First-principles data

The (100) surface of Sr4Sn3O10 in I4/mmm (outermost layer Sr4Sn3O10, subsurface Sr4Sn3O10, from the bulk band edges) was studied in r²SCAN, where its valence band maximum below the vacuum level equals 5.01 eV.
Within r²SCAN, the (112) surface of CuFe2InSe4 in I-42m (outermost layer 3 Se, subsurface Se, from the bulk band edges) is found to have a valence band maximum below the vacuum level of 5.40 eV.
Within r²SCAN, the (0001) surface of Sr2Zn2Sb2O in P6_3/mmc (outermost layer SrO, subsurface Zn, from the bulk band edges) is found to have a valence band maximum below the vacuum level of 2.00 eV.
Within HSE, the (20-1) surface of Si2Se3S in Cm (outermost layer Se, subsurface S, from the bulk band edges) is found to have a valence band maximum below the vacuum level of 6.34 eV.